First-principles data

Within the learned potential PET-MAD, at its own relaxed structure and not DFT's, Li3Pd4In4 intermetallic (Cmmm, orthorhombic) is found to have a MLIP equilibrium volume V_0 of 17.78 Å³/atom, a formation energy after relaxation with a machine-learned potential only of -0.502 eV/atom and a MLIP hull distance at the MLIP-optimized geometry of 76 meV per atom.
Ti5NbWAl intermetallic (P4mm, tetragonal) was studied in a learned potential, which relaxed it where DFT didn't, where its MLIP equilibrium volume V_0 equals 16.82 Å³/atom, its formation energy after relaxation with a machine-learned potential only equals -0.050 eV/atom and its MLIP hull distance at the MLIP-optimized geometry equals 97 meV per atom.